Simulation summary

SrAl₂H₂ [#164] | DFT (r2SCAN) | density of electronic states at ε_F 0.047 per eV per atom
Sc₄IrAu₂ [#166] | DFT (r2SCAN) | density of electronic states at ε_F 0.81 per eV per atom
AlIr₂O₆ [#150] | DFT (r2SCAN) | density of electronic states at ε_F 0.44 per eV per atom
Nb₅Mo₃ [#123] | DFT (r2SCAN) | density of electronic states at ε_F 0.70 per eV per atom
La₆Ni₂Ir [#14] | DFT (r2SCAN) | density of electronic states at ε_F 0.91 per eV per atom
La2CoGe [P21/m] | DFT (r2SCAN) | density of electronic states at ε_F 0.67 per eV per atom
Au₂P₂Se₆ [#12] | r2SCAN+rVV10 | density of electronic states at ε_F 0.24 per eV per atom
TlMn₃(CO₃)₄ [#155] | r2SCAN+U | density of electronic states at ε_F 0.048 per eV per atom